BaSiO₃ (101̄) (space group C2/c), O termination above Ba, from the bulk band edges
functional: DFT (r2SCAN)
ionization potential: 6.62 eV

SrNiF₆ (101̄0) (space group R3̄m), F (out of 3 F) termination above 2 F (out of 3 F) and SrNi, from the bulk band edges
functional: hybrid DFT (HSE06)
ionization potential: 11.10 eV

In₃AsSe₂S (010) (space group Pmn2₁), InAs termination above InS, from the bulk band edges
functional: r²SCAN+rVV10
ionization potential: 4.83 eV

MgZn₃S₄ (210) (space group P4̄3m), Mg (out of MgZn) termination above a half-occupied layer of S, a half-occupied layer of Zn and 2 S, from the bulk band edges
functional: DFT (r2SCAN)
ionization potential: 6.37 eV

Y₃MnGaS₇ (112̄0) (space group P6₃), Y termination above YS₂, from the bulk band edges
functional: DFT (r2SCAN)
ionization potential: 4.12 eV

Mg₃PtO₂(BO₃)₂ (111) (space group C2/m), O termination above a half-occupied layer of Mg₂B₂, 2 O, O and MgPt, from the bulk band edges
functional: hybrid DFT (HSE06)
ionization potential: 7.81 eV

Ca3MoO6 (space group R-3), (11-20) surface, ending in O (out of CaO2) over 2 Ca, from the bulk band edges
functional: hybrid DFT (HSE06)
ionization potential: 5.81 eV

Ca5Se4S (space group Immm), (001) surface, ending in half a plane of CaSe over CaSe and CaS, from the bulk band edges
functional: hybrid DFT (HSE06)
ionization potential: 5.27 eV

Ag₃SbS₄ (001) (space group I4̄2m), a half-occupied layer of Ag termination above 2 S, from the bulk band edges
functional: hybrid DFT (HSE06)
ionization potential: 5.85 eV

BaZnCl₄ (001) (space group Pbcn), Cl termination above Cl and BaZn, from the bulk band edges
functional: hybrid DFT (HSE06)
ionization potential: 8.68 eV

Sr₂PbO₄ (101) (space group Pbam), O termination above O, from the bulk band edges
functional: hybrid DFT (HSE06)
ionization potential: 5.33 eV

RbC₂N₇O₆ (010) (space group P1̄), O termination above O and N, from the bulk band edges
functional: hybrid DFT (HSE06)
ionization potential: 8.04 eV